Simulation summary

We ran r²SCAN on InAs (F-43m) with P on 3.12% of the As sites (5.6×10²⁰ cm⁻³) (periodic array of neutral dopants, at the undoped r2SCAN+rVV10 lattice) (remark: not checked against measurements) and found that its ⟨Δa/a⟩ expected on full cell relaxation is -0.105 %, its doping-induced linear strain coefficient β (ε = βN) is -1.89 Å³ and its computed bandgap shift caused solely by the dopants' lattice strain is 0.017 eV.
We ran LDA on non-polar orthorhombic (Pbcn) HfO2 with La on 3.12% of the cation sites and V on 3.12% of the cation sites (stress-free, one quasi-random Hf30LaVO64 cell) (remark: not checked against measurements) and found that its energy relative to the polar orthorhombic Pca2_1 phase is 93.6 meV per formula unit.
We ran r2SCAN+rVV10 on a germanium dangling bond with three silicon neighbors near the interface between SiO2 and relaxed Si0.75Ge0.25(001) (0.5 Å into the Si0.75Ge0.25 from interface 2, total charge 0, reaction: Ge• + HF → Ge-F + H) (remark: one path at one site in one model; not checked against measurements) and found that its E(separated products) − E(separated reactants) is 1.01 eV.
We ran HISS on C_O-H complex near the a-SiO2/a-InGaZnO4 interface (1.7 Å deep in a-InGaZnO4, measured from interface 1) (remark: one site in one model; shallow levels aren't counted; the passivant doesn't stay bonded at the defect; a nearby site is lower; a lower state of another sort isn't counted; includes a wider rearrangement of the stack; its depth differs with its charge) and found that its stable defect charge at EF − EV = 0, with EV that of a-InGaZnO4 is 7 e and its stable charge q with the Fermi energy at the amorphous InGaZnO4 conduction-band edge is -1 e.
We ran rev-vdW-DF2//r2SCAN+rVV10 on the reaction Sr* + 2 F* + 2 SiBr4(g) → Sr vacancy + SrBr2(g) + 2 SiFBr3(g) at a top Sr atom (originally bonded to 7 F) on SrF2(111) (in-plane supercell area: 1.29 nm2) (remark: r2SCAN+rVV10 missed its lab check on which materials etch) and found that its overall ΔE per removed atom is 4.69 eV.
We ran r²SCAN on P at the Ta-terminated Cu(111)/B1-TaN(111) coincidence interface (areal solute density 1/0.72 nm⁻², commensurate 13:9 surface cells, θ = 13.9°, ε(TaN) = -2.3%, -2.3%) (remark: not checked against measurements; an idealized interface, with no sites tried inside the TaN; the partner has distorted; the conductor would break within itself first) and found that its free-surface segregation energy of a solute from a substitutional site in bulk Cu to the Cu fracture surface (negative if bound) is -1.00 eV.
When Si_Pt in platinum dialuminide in Fm-3m, #225 is calculated with PBEsol on r2SCAN geometries (remark: not checked against measurements), the heat of solution of silicon (references: bulk Si and bulk Pt) is 1.88 eV.
We ran r2SCAN+rVV10 on the reaction N-SiMe(NMe2)2* + NH3 → N-SiMe(NH2)(NMe2)* + HNMe2 (co-reactant's ligand exchange; following N-H* + SiMe(NMe2)3 → N-SiMe(NMe2)2* + HNMe2; the grafted Si is bonded to one NH of the surface) on β-Si3N4(0001) with 6.0 NH2 and 6.0 NH per nm² (1.50 nm² cell) (remark: not checked against measurements) and found that its energy of adsorption of the unreacted species (exothermic taken as negative) is -0.44 eV, its final-state energy with the by-product desorbed, referenced to the isolated reactants is 0.04 eV, its net energy change for adsorption plus surface reaction, starting from separated reactants and excluding product desorption is -0.32 eV and its desorption energy of the gaseous byproduct is 0.37 eV.
When adsorbed ZrCl4 on clean GaP(110) (molecular adsorption, coverage 0.80 nm⁻²) is calculated with r2SCAN+rVV10, the deformation energy of the substrate is 0.41 eV, the energy cost of distorting the adsorbate from its free geometry to its adsorbed geometry is 1.20 eV, the ΔE_int of the deformed adsorbate and slab is -3.13 eV, the E_ads,nl (nonlocal dispersion part of the adsorption energy) is -0.45 eV, the adsorption ΔZPE is 0.01 eV and the top harmonic vibrational wavenumber of the adsorbate is 386 cm⁻¹.
We ran r2SCAN-D4/SMD//B3LYP-D4 on the aqueous cleavage of the In-O bond of InCl2(H2O)-OIn(OH)2(H2O) (a cluster model of In2O3) by F⁻ (3 further explicit waters, etchant at 1 mol/L, a path on which the metal first binds the new group) (remark: this method missed its lab check; includes the metal's uptake of water; the metal may hold too few waters; forms with a further bridge, which can be much lower, were left out) and found that its free energy of the pre-reaction complex with respect to the isolated reactants at 25 °C is -60.9 kJ mol⁻¹, its Gibbs free energy of the first transition state (In-F bond formation) relative to the separated reactants at 25 °C is -27.0 kJ mol⁻¹, its Gibbs free energy change from the separated reactants to the bond-intact intermediate bearing a new non-water ligand on the metal center at 25 °C is -68.9 kJ mol⁻¹, its Gibbs free energy of TS2 (In–O bond cleavage) relative to the separated reactants at 25 °C is -28.2 kJ mol⁻¹ and its Gibbs free energy of the product complex relative to the separated reactants at 25 °C is -38.5 kJ mol⁻¹.
We ran r2SCAN ΔSCF on r2SCAN+rVV10 geometries on an Al atom (in CH2AlCl; bonded to C and Cl, and to C of the surface) of reacted AlMe2Cl (split into CH2AlCl (on C), CH3 (on C) and H (on C)) on diamond(100)-2×1, clean, symmetric-dimer model (surface coverage 0.99 nm⁻²) (remark: its lab check passed, but had no case like this; its calibration, in a metal, may not carry over; other products may be lower) and found that its Al 2p3/2 binding energy (referenced to the vacuum level of the adsorbate-free surface, calibrated to one measured line) is 79.82 eV.
We ran harmonic transition-state theory on rev-vdW-DF2 on the reaction Al(CH3CH(CH2)CH3)3* → Al(CH3CH(CH2)CH3)2* + CH3CH(CH2)CH3* on Al-terminated RuAl(100) precovered with 1.9 (EtCp) per nm² (periodic surface cell of 1.61 square nanometres) (remark: this method missed its lab check on clean surfaces' barriers; the layer rearranges into a lower form than its reference; counts from the reactant's rearranged layer; the top may be too high, as its layer is in a higher form than the reactant's; the search may have missed a lower arrangement of the layer; may be too fast, as any rise to the separated fragments isn't counted) and found that its log10 of the forward rate constant in s⁻¹ at 200 °C is 3.7, its log10 of the forward rate constant in s⁻¹ at 300 °C is 5.0 and its log10 of the forward rate constant in s⁻¹ at 400 °C is 6.0.